Computed values

compound	symmetry	functional	result
K$_4$FeSe$_4$	P4$_2$/nmc	r2SCAN+rVV10	plasma frequency 0.60 eV; root-mean-square Fermi velocity 1.07 ×10⁵ m/s; ρ·λ 158 ×10⁻¹⁶ Ω m²; min. plasma freq. 0.45 eV; largest principal plasma frequency 0.66 eV; product of bulk resistivity and mean free path (ρ$_{0λ}$) along the optimal axis 135 ×10⁻¹⁶ Ω m²
YTaN2	P63/mmc	r²SCAN	plasma frequency 0.93 eV; root-mean-square Fermi velocity 4.10 ×10⁵ m/s; ρ·λ 253 ×10⁻¹⁶ Ω m²; min. plasma freq. 0.87 eV; largest principal plasma frequency 0.96 eV; product of bulk resistivity and mean free path (ρ$_{0λ}$) along the optimal axis 238 ×10⁻¹⁶ Ω m²
Pt$_{12}$CuIn$_3$	P4/mmm	r²SCAN	plasma frequency 4.03 eV; root-mean-square Fermi velocity 3.12 ×10⁵ m/s; ρ·λ 10.5 ×10⁻¹⁶ Ω m²; min. plasma freq. 3.24 eV; largest principal plasma frequency 4.38 eV; product of bulk resistivity and mean free path (ρ$_{0λ}$) along the optimal axis 9.06 ×10⁻¹⁶ Ω m²
Sr$_9$Tl$_4$H	I4/m	r²SCAN	plasma frequency 1.41 eV; root-mean-square Fermi velocity 1.63 ×10⁵ m/s; ρ·λ 44.2 ×10⁻¹⁶ Ω m²; min. plasma freq. 1.36 eV; largest principal plasma frequency 1.50 eV; product of bulk resistivity and mean free path (ρ$_{0λ}$) along the optimal axis 38.4 ×10⁻¹⁶ Ω m²
Y$_3$C$_2$Bi	P6$_3$/mmc	r²SCAN	plasma frequency 3.99 eV; root-mean-square Fermi velocity 4.32 ×10⁵ m/s; ρ·λ 21.6 ×10⁻¹⁶ Ω m²; min. plasma freq. 0.69 eV; largest principal plasma frequency 4.86 eV; product of bulk resistivity and mean free path (ρ$_{0λ}$) along the optimal axis 15.1 ×10⁻¹⁶ Ω m²
Zr$_6$Ni$_{16}$Ga$_7$	Fm$\bar{3}$m	r²SCAN	plasma frequency 2.52 eV; root-mean-square Fermi velocity 2.00 ×10⁵ m/s; ρ·λ 16.8 ×10⁻¹⁶ Ω m²
ScMg$_2$Au$_3$	P4/mmm	r²SCAN	plasma frequency 6.42 eV; root-mean-square Fermi velocity 8.50 ×10⁵ m/s; ρ·λ 10.9 ×10⁻¹⁶ Ω m²; min. plasma freq. 5.98 eV; largest principal plasma frequency 6.62 eV; product of bulk resistivity and mean free path (ρ$_{0λ}$) along the optimal axis 10.1 ×10⁻¹⁶ Ω m²
Ti9In3C2	P-3m1	r²SCAN	plasma frequency 1.73 eV; root-mean-square Fermi velocity 1.61 ×10⁵ m/s; ρ·λ 29.0 ×10⁻¹⁶ Ω m²; min. plasma freq. 1.66 eV; largest principal plasma frequency 1.87 eV; product of bulk resistivity and mean free path (ρ$_{0λ}$) along the optimal axis 25.4 ×10⁻¹⁶ Ω m²
MnFeRu$_2$	Imm2	r²SCAN	plasma frequency 4.00 eV; root-mean-square Fermi velocity 3.12 ×10⁵ m/s; ρ·λ 10.7 ×10⁻¹⁶ Ω m²; min. plasma freq. 2.83 eV; largest principal plasma frequency 4.96 eV; product of bulk resistivity and mean free path (ρ$_{0λ}$) along the optimal axis 7.38 ×10⁻¹⁶ Ω m²
TiVRu$_2$	P4/mmm	r²SCAN	plasma frequency 5.09 eV; root-mean-square Fermi velocity 4.17 ×10⁵ m/s; ρ·λ 8.90 ×10⁻¹⁶ Ω m²; min. plasma freq. 5.02 eV; largest principal plasma frequency 5.23 eV; product of bulk resistivity and mean free path (ρ$_{0λ}$) along the optimal axis 8.08 ×10⁻¹⁶ Ω m²
Sr$_8$Ir$_2$In	C2/m	r²SCAN	plasma frequency 2.06 eV; root-mean-square Fermi velocity 2.80 ×10⁵ m/s; ρ·λ 35.6 ×10⁻¹⁶ Ω m²; min. plasma freq. 1.92 eV; largest principal plasma frequency 2.23 eV; product of bulk resistivity and mean free path (ρ$_{0λ}$) along the optimal axis 31.2 ×10⁻¹⁶ Ω m²
beta-protactinium trihydride	-	r²SCAN	plasma frequency 2.19 eV; root-mean-square Fermi velocity 1.45 ×10⁵ m/s; ρ·λ 18.0 ×10⁻¹⁶ Ω m²; spin polarization of the current -6 %